First-principles data

| Compound | Symmetry | Case | Method | Remark | Result |
|---|---|---|---|---|---|
| Ge2BiGaS5 | P3m1, no. 156 | at 1.5 GPa | rev-vdW-DF2 | doubtful: the gap is so narrow that the bands may be inverted | direction-averaged hole mass mh (harmonic mean) 0.407 m₀ |
| ordered W0.5Mo0.5O3 | - | two-dimensional (2D) nanosheet, -1% biaxial strain in its plane | rVV10 | doubtful | E_vac − E_VBM 8.85 eV |
| Al3As2Sb | I-4m2, no. 119 | -1.5% uniaxial strain along [001] | PBE+D3(BJ) | - | computed bandgap energy 1.26 eV |
| Ta3Nb2VN6 | P-6, no. 174 | +1% uniaxial strain along [0001] | DFT-PBE | - | density of states within about 0.4 eV of the Fermi energy 0.175 states/eV per atom; strain energy per atom 1.912 meV per atom; stress along the uniaxial loading direction (positive for tension) 5.508 GPa |